First-principles data

Within RPBE, Sn3SiO8 [Cmmm] is found to have a calculated band gap of 1.00 eV.

Within PBE0@PBE, HfSn3F10 [Pmmm] (at 6 GPa) is found to have a calculated band gap of 3.94 eV.